Computed values

intermetallic TiV$_2$ (P6$_3$/mmc), (10$\bar{1}$0) facet, 4.3-Å-thick slab by SOGGA => mean density of states in a window of roughly ±0.2 eV centred on E$_F$ 1.514 states/eV per atom
intermetallic Sc$_3$Zn$_2$In (P4/mmm) by TM => mean density of states in a window of roughly ±0.2 eV centred on E$_F$ 0.742 states/eV per atom
Ta6Nb (C2/m), (100) surface, 10.3 Å film by HSE03 => mean density of states in a window of roughly ±0.2 eV centred on E$_F$ 1.086 states/eV per atom
La$_6$In$_2$Sb (lanthanum indium antimonide), slab cut parallel to the (10$\bar{1}$0) plane, thickness ≈ 8 Å, indices referred to the ordered cell, Zn substituted for the outermost In by AM05 => mean density of states in a window of roughly ±0.2 eV centred on E$_F$ 1.578 states/eV per atom